rev-vdW-DF2 gives subsurface interstitial O under the Pd(111) surface (the most weakly bound atom of an adsorbed layer of 10.1 O atoms/nm² (6 per cell), with the others left on the surface, most stable site up to 2.15 Å deep) (remark: this method missed its lab check on pure metals; a host atom moved far off its site; metastable, as a structure with a displaced host atom lies lower) an energy with respect to surface-adsorbed O of 0.01 eV.